r2SCAN+rVV10 run on orthorhombic Pu₂Al₃Ge₃ [#47] (remark: with most of the surface rearranged) finished: crystal elongation from the Wulff construction = 1.06, flatness of the Wulff polyhedron = 1.111, average surface energy of the equilibrium crystal shape = 1.37 J/m2, formation energy of a 5-nanometer particle = -0.243 eV atom⁻¹, Wulff crystal sphericity = 0.97
DFT-r2SCAN run on perovskite LuNiO₃ [#62] finished: E_f = -2.50 eV atom⁻¹
r2SCAN+rVV10 run on monoclinic AsSe₂ [#5], (001) facet finished: χ (semilocal DFT) = 3.97 eV, IE (semilocal DFT) = 5.27 eV
DFT-r2SCAN run on orthorhombic Y₃GaS₆ [#36], (221) facet finished: surface energy γ = 0.60 J/m2